Formula; Symmetry; Theory; Result
Ir6 Ni1 Ru1; No. 123; r2SCAN meta-GGA; "Ni 3d orbital occupancy per atom 8.7; centroid of the occupied Ni 3d PDOS (E_F = 0) -2.25 eV; Ru 4d orbital occupancy per atom 7.1; centroid of the occupied Ru 4d PDOS (E_F = 0) -3.60 eV; Ir 5d orbital occupancy per atom 7.8; centroid of the occupied Ir 5d PDOS (E_F = 0) -3.81 eV"
Ca3UZr2P6; C2/m; r2SCAN meta-GGA; electronic density of states N(E_F) with SO coupling 0.30 per eV per atom
MgRuIn; Cmcm; r2SCAN meta-GGA; calculated bandgap energy 0.0 eV
La1 Ru2 Y1 Zn1; No. 44; r2SCAN meta-GGA; "smallest ruthenium–ruthenium separation d_min 2.62 angstrom; nearest-neighbour bond length d(Ru–Zn) 2.66 angstrom; nearest-neighbour bond length d(La–Ru) 2.80 angstrom; nearest-neighbour bond length d(Y–Ru) 2.94 angstrom"
Ag2 Au1 Mg3 Y3; No. 189; r2SCAN meta-GGA; "interband imaginary permittivity ε″ at 0.5 eV 96; interband imaginary permittivity ε″ at 0.75 eV 42; interband imaginary permittivity ε″ at 1 eV 26; interband imaginary permittivity ε″ at 1.25 eV 21; interband imaginary permittivity ε″ at 1.5 eV 24; interband imaginary permittivity ε″ at 2 eV 16"
Cu1 Ru5 Y6; No. 71; r2SCAN meta-GGA; "Drude plasma energy ħΩ_p 4.83 eV; Fermi velocity v_F (rms) 5.70 ×10⁵ m/s; electrical resistivity times electron MFP 12.8 ×10⁻¹⁶ Ω m²; lowest free-carrier plasma energy 4.78 eV; plasma frequency along the direction where it is highest 4.90 eV; figure of merit ρλ along the optimal transport axis 12.2 ×10⁻¹⁶ Ω m²"
Ru2 Y5; No. 15; r2SCAN meta-GGA; resistivity × MFP, worst axis 42.3 ×10⁻¹⁶ Ω m²
MgIrPd2B; P4/mmm; r2SCAN meta-GGA; "shear elastic modulus 69.2 GPa; modulus of elasticity 184 GPa; Poisson's ratio (μ) 0.33; density ρ 10.4 g/cm3; modulus of hydrostatic compression 178 GPa; universal anisotropic index 2.9"